DFT results

Compound, Space group, System, Functional, Remark, Static relative permittivity
cadmium mercury beryllium sulfide Cd2HgBeS4, Pmm2, -, GGA-PBEsol, doubtful, 11.7
Ba2CaO3, C2/c, -, r²SCAN, -, 22.3
TiGeO4, I-4m2, "biaxial ε_∥ = -1.2%, (110) plane", GGA-PBEsol, -, 17.2
CaCdSn3O8, Cm, -, GGA-PBEsol, -, 10.6